Au2ZnGa2 (space group P-3m1, trigonal), (0001) surface plane, 10.5 Å film
functional: TASK
remark: doubtful: the k-mesh, or the interpolation on it, may be too coarse
vacuum work function: 4.50 eV

IrSbAs (space group P21/c), (001) surface, 5.9 Å film
functional: PBEsol
vacuum work function: 4.59 eV

Sr3PtGa3Ge2 (space group P-62m, hexagonal), (10-10) surface plane, 18.6 Å film
functional: HSE06
vacuum work function: 2.78 eV

CV2 (space group Pbcn, orthorhombic), (001) surface plane, 5.0 Å film
functional: TASK
vacuum work function: 2.85 eV

LaGa3 (space group C2/m, monoclinic), (001) surface plane, 13.9 Å film
functional: PBEsol
vacuum work function: 3.89 eV

LaZrCu (space group Cmcm), (001) surface, 12.3 Å film
functional: BLYP
vacuum work function: 2.33 eV

marcasite-type NiSe2 (space group Pnnm), (001) surface, 9.1 Å film
functional: PBEsol
vacuum work function: 4.90 eV

CoPt5 (space group P-62m, hexagonal), (10-10) surface plane, 4.1 Å film
functional: WC
vacuum work function: 5.19 eV

Pt2Sn5, film, in (10-11) orientation,, about 8 Å thick, with Ge for the outermost Sn
functional: r2SCAN
vacuum work function: 4.45 eV

AuAl (space group P4/nmm, tetragonal), (001) surface plane, 10.5 Å film
functional: PBEsol
remark: doubtful
vacuum work function: 4.35 eV

ordered W0.1Mo0.9 (space group P4/mmm, tetragonal), (101) surface plane, 9.2 Å film
functional: PBEsol
vacuum work function: 3.91 eV

NiAs-type CoSb, (11-20) surface plane, 3.8 Å film
functional: LDA
vacuum work function: 4.76 eV